First-principles data

DFT (LDA) predicts that mercury selenide (Pnma) has a hole mass (harmonic mean over directions) of 0.604 m_e. Measurements on HgSe (zinc blende, F-43m) find a hole mass of 0.78 m_e (single value).
SCAN+rVV10 predicts that Pb2SnS2Te (P-3m1) (remark: doubtful) has a hole mass (harmonic mean over directions) of 0.095 m_e.
rVV10 predicts that a 2D slab of cadmium iodide (P-3m1) (2 layers thick) has a hole mass (harmonic mean over directions) of 0.635 m_e.
r2SCAN+D3(BJ) gives Bi2O2ClBr (P4mm) a hole mass (harmonic mean over directions) of 1.320 m_e.